Simulation summary

DFT (PBE) run on orthorhombic VNbO4(100) surface (space group Imm2, No. 44), film thickness 4.0 Å finished: average nearest-neighbour interatomic distance = 1.839 Å, vertical distance between the film's topmost and bottommost nuclei = 2.377 Å, minimum interatomic distance = 1.831 Å
DFT (PBE) run on PtNiSn2 (space group Pnnm) finished: lattice parameter a = 5.277 Å, lattice parameter b = 7.072 Å, cell parameter along the c axis = 4.148 Å, crystal density = 10.54 g/cm3, average nearest-neighbour interatomic distance = 2.655 Å, minimum interatomic distance = 2.639 Å
DFT (PBE) run on cubic barium tin oxide, Rb_Ba center, site fraction 1/7 (remark: doubtful: it includes the strain energy of another functional's geometry) finished: substitution energy E_sub = 4.5 eV
DFT (PBEsol) run on tetragonal TiNbRu2(110) surface (space group P4/mmm, No. 123), film thickness 8.6 Å finished: average nearest-neighbour interatomic distance = 2.604 Å, vertical distance between the film's topmost and bottommost nuclei = 6.738 Å, minimum interatomic distance = 2.534 Å
HSE06 hybrid DFT run on ordered W0.5Mo0.5S2, neutral W_Mo center in a sheet, periodic cell with 36 atoms finished: calculated widest gap in the density of states around EF = 2.273 eV, calculated energy gap between occupied and unoccupied states = 2.273 eV
HSE06@PBE run on rhombohedral LaAgF4(11-20) surface (space group R-3m, No. 166), film thickness 4.1 Å finished: calculated minimum vertical band gap = 5.499 eV
AM05 run on C15 ZrV2 (space group Fd-3m), neutral V-on-Zr antisite, 24-atom cell finished: density of states N(E) averaged over approximately EF ± 0.4 eV = 1.859 states/eV per atom
PET-OMAD-S+D3(BJ) (machine-learned potential) run on Mg4AsBr4Cl (space group P-6) finished: formation energy from the elements = -1.4 eV atom⁻¹
DFT (PBEsol) run on antifluorite magnesium germanide(111) surface (space group Fm-3m, No. 225), film thickness 14.7 Å finished: ionization potential = 3.3 eV
DFT (PBE) run on tetragonal ordered Zr0.5Ti0.5N(110) surface (space group P4/mmm, No. 123), film thickness 6.7 Å finished: electron work function = 2.5 eV
EAM (force field) run on Fe4Pt4Ni3Pd (space group P1) finished: volume = 12 Å^3/atom
PET-OMat-S (machine-learned potential) run on monoclinic GST-225(010) surface (space group Cm, No. 8), film thickness 9.0 Å finished: surface energy = 0.1 J/m2
r2SCAN meta-GGA run on PtCoO2 (space group R-3m), (11-20) surface, 4.2 Å film (remark: doubtful: it includes the strain energy of another functional's geometry) finished: surface energy = 2.1 J/m2
DFT (PBE) run on zinc blende Si0.5Ge0.5(110) surface (space group F-43m, No. 216), 5.9-Å-thick slab passivated with hydrogen finished: EA = 3.1 eV
PET-OMat-S (machine-learned potential) run on monoclinic TaSnSe4 (space group P2/m, No. 10) (remark: doubtful: it includes the strain energy of another functional's geometry) finished: formation energy from the elements = -0.5 eV atom⁻¹
DFT (PBEsol) run on BiTiO3 (space group R-3c) finished: formation energy from the elements = -2.1 eV atom⁻¹
rev-vdW-DF2 run on Y6Sc4InGaN12 (space group C2/m) (remark: doubtful: it includes the strain energy of another functional's geometry) finished: formation energy from the elements = -1.6 eV atom⁻¹
r2SCAN meta-GGA run on Y3ScB8 (space group P6/mmm) finished: volume = 12 Å^3/atom
HSE06@PBE run on rhombohedral WSTe (space group R3m, No. 160), 2D slab, 2L (remark: doubtful) finished: EA = 5.3 eV
PBE0 run on tetragonal ordered PbTe0.5Se0.5 (space group P4/mmm, No. 123) (remark: doubtful: it includes the strain energy of another functional's geometry) finished: energy relative to the composition-weighted average of PbSe and PbTe in their Fm-3m forms = 41.13 meV/atom
LDA (VWN) run on IrCu6Al (space group P4/mmm), Ru substituting for Ir, 1 in 4 finished: density of states N(E) averaged over approximately EF ± 0.4 eV = 0.381 states/eV per atom
DFT (PBEsol) run on monoclinic NdYTa2O8 (space group P2, No. 3) finished: largest atomic spin magnetic moment = 2.805 μB, energy relative to the composition-weighted average of NdTaO4 and YTaO4 in their P2/c forms = 4.187 meV/atom
r2SCAN meta-GGA run on monoclinic Ti3Al2N5 (space group C2/m, No. 12) finished: average distance from Al to its 6 nearest neighbors = 2.033 Å
revTPSS run on B4 magnesium selenide(11-20) surface, film thickness 4.2 Å finished: ionization potential = 6.5 eV